dicesium cerium hexachloride (Cs2CeCl6) [Fm-3m, cubic] | r2SCAN+D4 | computed band gap 2.0 eV
Ba4IrCuZn2 [P-6m2] | vdW-DF-C09 | mean density of states in a window of roughly ±0.2 eV centred on E$_{F}$ 0.571 states/eV per atom
Ru$_{2}$IrSi$_{3}$ [P4/mmm, no. 123], (1 1 0) surface, slab thickness = 10.4 Å | HSEsol | computed band gap 0.0 eV
ordered GeSe$_{0.5}$Te$_{0.5}$ [Pmc2$_{1}$, no. 26], freestanding sheet, number of layers: 2 | HSE (remark: doubtful: the cells may differ in a second way, such as a distortion that only some of them made, so their differences needn't come from the stated change) | computed band gap 0.9 eV
ordered Sn$_{0.2}$Ge$_{0.6}$Si$_{0.2}$ [Cm, no. 8], Ga$_{Ge}$ (site 4 of 6), 1 of 18 replaced | HSE (remark: doubtful) | ΔE$_{sub}$ 0.2 eV
YMoN$_{3}$ [P2$_{1}$/m, no. 11] | GGA-PBEsol | average volume per atom 15 Å3/atom
HfVAu$_{4}$ [P4/mmm, no. 123], (1 0 1) surface, slab thickness = 12.8 Å | HSE | WF 4.7 eV
MnFeNi$_{6}$ [P4/mmm, no. 123], V$_{Ni}^{0}$ (next to 4 Fe and 8 Ni), 32-atom supercell, elemental reference states | optPBE-vdW (remark: doubtful: it includes the strain energy of another functional's geometry) | defect formation energy 1.4 eV
L12 Fe$_{3}$Ga | GGA-PBEsol | elastic constant C$_{44}$ 137.3 GPa | largest local spin magnetic moment μ$_{spin}$ 2.344 μB | ν$_{VRH}$ 0.339 [experimental value: Fe3Ga (Fm-3m): ordered moment = 2.18 μB (for Fe, 298 K, site D)]
Sc$_{2}$SiSe [Cmcm, no. 63], (0 1 0) surface, slab thickness = 10.4 Å | HSE (remark: doubtful: it includes the strain energy of another functional's geometry) | surface energy σ 0.3 J/m^2
Cr$_{4}$AlTe$_{8}$ [F$\bar{4}$3m, no. 216], (0 0 1) surface, slab thickness = 11.1 Å | HISS (remark: doubtful: this k-mesh is coarse for a metal) | WF 5.7 eV
Au$_{7}$CuIn$_{2}$Sb$_{2}$ [C2/m, no. 12], Cu$_{i}^{0}$, calculated in a cell of 24 atoms | GGA-PBEsol (remark: doubtful: the cells may differ in a second way, such as a distortion that only some of them made, so their differences needn't come from the stated change) | mean density of states in a window of roughly ±0.4 eV centred on E$_{F}$ 0.376 states/eV per atom